Computed values

[rev-vdW-DF2] cyclo[C(C(CH2)(CH3))CHCHC(CH2)CHCH] adsorbed on Ru(0001): closest C(ads)–Ru(surf) contact = 2.10 Å, maximum C-C bond length within the adsorbate = 1.51 Å